First-principles data

compound  space group  case  method  remark  substitution energy [eV]
cubic Y2O3  #206  Au_Y (site 1 of 2), 1/16 substitution  DFT (LDA)  doubtful: it includes the strain energy of another functional's geometry  10.81